Simulation summary

DD-PBE0 on r2SCAN geometries gives interstitial K in amorphous Y2Si2O7 (charge +1, mean over cells) (remark: not checked against measurements; a learned potential made the glass; a lower path may be missing) a diffusion barrier for 10 Å of travel starting at the global-minimum site of 3.57 eV.
ωB97M-V/SMD//B3LYP-D4 predicts that the NH3-promoted aqueous-phase hydrolysis of the Si-N linkage in the Si(CH3)(OH)2-NHSiH3 cluster representing SiCN (3 further explicit waters, etchant at 1 mol/L, an alternative to the lowest path found, associative path) (remark: this method missed its lab check; ωB97M-V's Si-N barriers are far below those from measured etch rates) has a Gibbs free energy barrier at 25 °C (largest rise from the reactants or any preceding minimum) of 86.4 kJ/mol.
r2SCAN+rVV10 gives the band of the Mo-Cl stretch of Cl bonded to Mo (mixed with the skeletal bend at Mo bonded to Cl and three O; one mode per cell) at the reacting site after the step O-SiMe3* + MoO2Cl2 → O-MoO2Cl* + SiMe3Cl (earlier: SiMe3(NMe2) binds at O-H and loses NMe2 as HNMe2) on α-cristobalite SiO2(101) slab bearing 4.9 single silanols (≡Si-OH) per square nanometer of surface (1.6 nm² cell) (remark: not checked against measurements; the product may have lower forms; less sure, as it couples to atoms that were held) an absolute IR intensity A per cell (E-field perpendicular to the surface) of 26 km/mol.
G0W0@ωB97X-D3(BJ)//ωB97X-D3(BJ) gives gaseous Mn(EtCp)(OH) (name: (ethylcyclopentadienyl)(hydroxo)manganese) (remark: not checked against measurements) an ionisation energy of occupied level 25, counted from the highest, degenerate levels grouped of 15.2 eV, an ionisation energy of occupied level 26, counted from the highest, degenerate levels grouped of 15.5 eV, an ionisation energy of occupied level 27, counted from the highest, degenerate levels grouped of 15.5 eV, an ionisation energy of occupied level 28, counted from the highest, degenerate levels grouped of 15.6 eV, an ionisation energy of occupied level 29, counted from the highest, degenerate levels grouped of 16.8 eV and an ionisation energy of occupied level 30, counted from the highest, degenerate levels grouped of 17.7 eV.
rev-vdW-DF2 predicts that an ordered monolayer of the carboxylic acid C11H5F17O2 (R-COOH → RCOO* + H*, R = 1H,1H,2H,2H-perfluorodecyl, H* on a surface anion) on bare monoclinic ZrO2(001) (1.86 molecules per nm², 1 per cell) (remark: this kind of calculation missed its lab check; includes a rearrangement of the surface) has a film thickness from the topmost atom of the uncoated substrate to the topmost atom of the monolayer, ignoring hydrogen of 8.6 Å.
r2SCAN-D4/SMD//B3LYP-D4 with 12 explicit outer waters predicts that aqueous dissociation ([Zr(H2PO4)(OH)(H2O)6]^2+ = [Zr(HPO4)(OH)(H2O)4]^+ + 2 H2O + H^+) (ligand, in any protonation state: phosphate) (remark: the same calculation in ωB97M-V/SMD missed its lab check; the method's mean absolute error on like measurements is 2.6 log units) has a −log₁₀ Ka (T = 25 °C) of -3.6.
HISS gives a Ge dangling bond (backed by three Ge) near the interface of Al2O3 on Ge(001) (0.6 Å into the Ge from interface 2, the lower (001) face of Ge against Al2O3, total charge 0, reaction: among the atoms of Ge• + HCl, a step that breaks O-Al, Al-Cl, O-H and Al-Cl and forms Ge-Cl, Ge-H and Al-O) (remark: one path at one site in one model; not checked against measurements) a reaction energy (negative = exothermic) of 2.17 eV.
r2SCAN gives an O atom (bonded to 4 In; 3.30 Å from the defect) at an O vacancy (charge +2; the missing O was bonded to 4 In; nearest metals In at 2.1 Å, In at 2.4 Å, In at 2.6 Å, In at 3.1 Å and In at 3.1 Å) in amorphous In-Zn oxide (In:Zn = 5:1) (remark: not checked against measurements; a learned potential made the glass; without the cell's charged background, about 0.2 eV higher per unit of positive charge; with the core hole its sign may differ) an O 1s BE shift (initial state only) vs. mean O BE of the defect-free film of 0.44 eV and an O 1s BE shift (initial state only, same atom, defective minus pristine) of 0.12 eV.
r2SCAN gives Ca on Nb's site in Nb4N3 [I4/mmm] (the lowest of the inequivalent sites) a Bader charge on Ca of 1.29 e, a μ(Ca) of 0 μ_B, a relaxation volume of 4.7 Å³ and a nearest Ca–N separation of 2.28 Å.
r2SCAN+rVV10 predicts that an SnS-type monolayer of SnSiSSe (Si and Se above, Sn and S below) (relaxed from a polar start) (remark: not checked against measurements; another form is lower than the polar one) has a min. Sn-S bond length (Sn CN 5) of 2.61 Å, a largest Sn-S separation within the 5-atom coordination shell of Sn of 3.48 Å, a Sn–Se bond distance, Sn coordination number 5 of 2.72 Å, a Si–S bond distance, Si coordination number 3 of 2.29 Å and a Si–Se bond distance, Si coordination number 3 of 2.49 Å.
rev-vdW-DF2//r2SCAN+rVV10 predicts that the reaction Hf* + 4 F* + 2 iPrOH(g) → Hf vacancy + HfF2(OiPr)2(g) + 2 HF(g) at a top Hf atom (originally bonded to 6 F) on (100) facet of HfF4 (1.52 nm² cell) (remark: r2SCAN+rVV10 missed its lab check on which materials etch) has an overall reaction energy, normalised to the number of atoms removed of 3.39 eV.
PBEsol on r2SCAN+rVV10 geometries predicts that perovskite BaZrO3 with 1 La for Ba and 1 N for O in 8 formula units (lowest arrangement found, stress-free, space group C2, pseudocubic axes a ≤ b ≤ c) (remark: this method missed its lab check) has an electronic contribution to the permittivity along a of 5.10, a high-frequency dielectric constant along b of 5.10 and a high-frequency dielectric constant along c of 5.29.
r2SCAN on HSE06 geometries predicts that Si on C's site next to interstitial C in 4H-SiC [P63mc] (4H polytype, charge +1, spin 1/2, on the quasi-cubic site of C, about Cs symmetry, nucleus: C with 1 C at 1.43 Å and 3 Si at 1.81 to 1.85 Å, 1.43 Å from the atom with the most spin) (remark: this charge is never the stable one) has an atomic spin population (Voronoi partitioning) of 0.057 electrons.
BEEF-vdW on rev-vdW-DF2 geometries predicts that an ordered monolayer of the phosphonic acid C12H24F3O3P (R-PO(OH)2 → RPO3H* + ½ H2, R = 12,12,12-trifluorododecyl) on clean RuAl(110) surface (3.99 molecules per nm², 1 per cell) (remark: not checked against measurements; r2SCAN+rVV10's magnetism here may be an artefact) has a SAM formation energy per molecule vs the unfunctionalized surface and gas-phase precursor (negative if exothermic) of -2.15 eV and a work function of the bare surface of 4.91 eV.
r2SCAN ΔSCF predicts that a barium–tin defect pair (BaHf–SnHf) in monoclinic HfO2 [No. 14] (charge -2, atom: O with 1 Sn at 1.95 Å, 1 Hf at 2.02 Å and 1 Ba at 2.39 Å, 1.9 Å from the defect) (remark: such values missed their lab check) has an O 1s XPS chemical shift vs. the equivalent site in the defect-free crystal of -0.81 eV, an O 1s XPS chemical shift vs. the mean of all oxygen sites in the defect-free crystal of -1.05 eV, an O 1s initial-state CLS vs. the equivalent site in defect-free bulk of -0.81 eV and a ΔEB(O 1s) due to final-state effects (vs. the same site in the pristine host) of 0.00 eV.
rev-vdW-DF2 on r2SCAN+rVV10 geometries gives the reaction Si-O + HCl → Si-Cl + H-O of one molecule with one Si-O bond in amorphous SiO_x (x = 1.5) in a supercell of composition Si44O66 (at one 1.63 Å bond picked as typical, with the attacked Si bonded to 4 O, and the leaving O to 2 Si at an angle of 156° to the bond) (remark: the same calculation in r2SCAN+rVV10 missed its lab check on reaction energies; the glass is a bond-switching model) an E(product) − E(empty glass) − E(free molecule) of 0.85 eV.
HSE06 gives C on O's site next to Ge on Al's site in α-Al2O3 [R-3c] (charge +1, spin 1, about C1 symmetry, nucleus: C with 1 Ge at 1.86 Å and 3 Al at 1.98 to 2.19 Å, part of the defect and with the most spin) a smallest-magnitude principal value of the ¹³C hyperfine tensor of -39.1 MHz, a principal ¹³C hyperfine coupling constant of intermediate magnitude of 62.5 MHz, a ¹³C hyperfine principal value Azz (largest in magnitude) of 71.5 MHz and a core contribution to A_iso(¹³C) of -80.5 MHz.
r2SCAN+rVV10//rev-vdW-DF2 gives the reaction Al(hfac)I2* → AlI2* + hfac* on Al/Cu-terminated η2-CuAl(001) (axes b < c < a) (hfac: hexafluoroacetylacetonate) (remark: this method puts whole depositions too far uphill) a reaction energy for separately adsorbed reactants and products of 0.36 eV.
r2SCAN+rVV10 predicts that the reaction Hf-O + HCl → Hf-Cl + H-O of one molecule with one Hf-O bond in Hf2Si2O5N2 glass (at one 2.02 Å bond picked for a low transition state, with the attacked Hf bonded to 3 O and 2 N, and the leaving O to 1 Si and 1 Hf at an angle of 104° to the bond) (remark: this method missed its lab check on reaction energies; a learned potential made the glass; the search is unsure in glasses with a metal; the attacked bond doesn't fully break) has a Gibbs free energy of reaction at 25 °C with each gas at 1 bar of 0.56 eV, a Gibbs free energy of reaction at 400 °C with each gas at 1 bar of 1.13 eV and a Gibbs free energy of reaction at 900 °C with each gas at 1 bar of 1.87 eV.
HISS gives an Al dangling bond (backed by three N) with Zn in place of the Al near the interface of Si3N4 on the polar faces of Al0.25Ga0.75N (0.7 Å into the Al0.25Ga0.75N from interface 1, the metal face, (0001), of Al0.25Ga0.75N against Si3N4) (remark: one site in one model; a hybrid's energy for a metal is a doubtful reference; not checked against measurements) a passivation reaction energy (negative if exothermic) exchanging atoms with hcp Zn and fcc Al (Fermi level at mid-gap of Al0.25Ga0.75N) of 2.06 eV.
PBEsol on HSE06 geometries predicts that antisite gallium on the phosphorus sublattice (GaP) in GaP (charge -1, spin 1/2, about Cs symmetry, nucleus: P with 4 Ga at 2.36 to 2.37 Å, 3.9 Å from the atom with the most spin, mean of 2 alike) has an atomic spin population (Voronoi partitioning) of 0.053 electrons.
r2SCAN gives a gallium–antimony defect pair (GaGe–SbGe) in rutile GeO2 (charge 0, atom: Sb with 6 O at 1.93 to 1.97 Å, part of the defect) a Sb Bader charge q (ground state) of 3.13 e.
RPBE on rescaled rev-vdW-DF2 geometries predicts that outward migration of phosphorus at Pt(111) (2.1 P atoms/nm², from its most stable site up to 2.15 Å deep to that on the surface) (remark: not checked against measurements; the highest saddle may be that of a move along the surface) has an overall activation barrier Ea (not ZPE-corrected) of 0.43 eV.
RPBE ΔSCF on r2SCAN+rVV10 geometries predicts that a C atom (bonded to 3 H and C; one of 2 alike) of intact adsorbed SiH3(NEt2) on Ir(111), with a quarter layer of O in fcc hollows (2×2) (coverage 0.98 per nm²) (remark: its lab check passed, but had no case like this; at best metastable, as a reacted form is lower) has an EB(C 1s) (EF = 0, calibrated to one experimental line) of 284.22 eV.